First-principles data

formula; case; functional; remark; result
SiCl2 adsorbed on Mo(110) precovered with 14.3 Si per nm²; 1.12 nm² cell; rev-vdW-DF2; "the surface itself rearranges; the layer rearranges into a higher form than its reference, and a lower one may exist"; "q_Bader(ads) -0.24 e; work function change upon adsorption, ΔΦ 0.07 eV; highest adsorbate normal-mode frequency (harmonic approximation) 498 cm⁻¹"
CH4 adsorbed on α-cristobalite SiO2(101) with 4.9 Si-CH3 per nm²; coverage 0.61 per nm², intact; r²SCAN+rVV10; -; "total Bader charge summed over the adsorbate atoms, net of nuclear charge 0.00 e; adsorption-induced vacuum level shift 0.00 eV"
Co(CH3CH(CH3)NC(CH2)NCH(CH3)CH3)(iPr-amd) adsorbed on Si-terminated CoSi2(111); iPr-amd: N,N'-diisopropylacetamidinate; rev-vdW-DF2; -; "q_Bader(ads) -1.41 e; work function shift on adsorption at 1 adsorbate per 1.49 nm² -1.75 eV; highest adsorbate normal-mode frequency (harmonic approximation) 3097 cm⁻¹"
adsorbed TiCl₄ on bare Re(0001); coverage 0.95 per nm², intact; r²SCAN+rVV10; -; "total Bader charge summed over the adsorbate atoms, net of nuclear charge -0.82 e; adsorption-induced work function change -0.29 eV"
AlH(acac) surface species on the (111) facet of Cu; acac: acetylacetonate; rev-vdW-DF2; -; "q_Bader(ads) 0.59 e; work function shift on adsorption at 1 adsorbate per 0.9 nm² -1.31 eV; highest adsorbate normal-mode frequency (harmonic approximation) 3118 cm⁻¹"
AlH(acac) surface species on the (0001) facet of Ru; acac: acetylacetonate; rev-vdW-DF2; -; "q_Bader(ads) 0.75 e; work function shift on adsorption at 1 adsorbate per 1.02 nm² -1.79 eV; highest adsorbate normal-mode frequency (harmonic approximation) 3121 cm⁻¹"
atomically adsorbed titanium on the silicon-terminated (210) face of TiSi (indexed with b < c < a); -; rev-vdW-DF2; -; "q_Bader(ads) 0.67 e; work function shift on adsorption at 1 adsorbate per 0.97 nm² -0.70 eV; highest adsorbate normal-mode frequency (harmonic approximation) 241 cm⁻¹"
OH–MoSi₂(110) adsorption system (tetragonal substrate, molybdenum/silicon surface termination); -; rev-vdW-DF2; -; "q_Bader(ads) -0.80 e; work function shift on adsorption at 1 adsorbate per 1.25 nm² -0.08 eV; highest adsorbate normal-mode frequency (harmonic approximation) 3504 cm⁻¹"